r2SCAN+rVV10 predicts that the Pd_4 cluster on α-cristobalite SiO2(101) (2.4 OSiMe3/nm², 2.4 OH/nm²) (most stable flat-lying geometry) (remark: may include a change of the surface itself; an atom lies within the surface; the flat form isn't level) has a minimum Pd–Pd distance within the cluster of 2.49 Å, a shortest interatomic distance to H in the surface of 2.00 Å, a net Bader charge of the cluster of 0.06 e, a Hirshfeld-partitioned net spin moment on the supported cluster of 1.8 Bohr magnetons and a cluster–support adhesion energy, E_adh (gas-phase cluster fixed in the adsorbed geometry as reference, positive for binding) of 2.37 eV.